{"compound": "Ti(OiPr)4 adsorbed on TiN(111), with a full layer of O in the places of the next N", "system": "coverage 0.68 per nm², intact", "method": "vdW-DF2", "remark": "an idealized termination; a bond of the surface opens", "min. d(O–Ti), adsorbate O to surface Ti [Å]": 2.19}